2H-phase MoS2 (P63/mmc) with 6.25% substitution of Cl for S (dopant density 2.3×10²¹ cm⁻³), bulk layered crystal, periodic neutral dopants, undoped r2SCAN+rVV10 lattice, site symmetry 3m, no SOC by r2SCAN on r2SCAN+rVV10 geometries (remark: not checked against measurements; another form is close in energy, and other methods may prefer it; its carriers are neither clearly free nor bound) -> share of the conduction band edge on Cl 3.5 %, spin splitting of the conduction band edge (minority minus majority) 0.094 eV